Calculated properties

r2SCAN predicts that an O atom (bonded to 2 In and 1 Zn; 2.28 Å from the defect) at an O vacancy holding two H (charge +2; as one H on metal and a hydroxyl; the missing O was bonded to 2 In and 1 Ga; nearest metals Ga at 1.9 Å, In at 2.0 Å, In at 2.3 Å, Ga at 3.3 Å and Zn at 3.6 Å) in a-InGaZnO4 obtained at a quenching rate of 3 K ps⁻¹ (remark: such values missed their lab check; a learned potential made the glass) has a ¹⁷O quadrupolar coupling constant C_Q of 4.13 MHz and a quadrupolar asymmetry parameter ηQ of 0.41.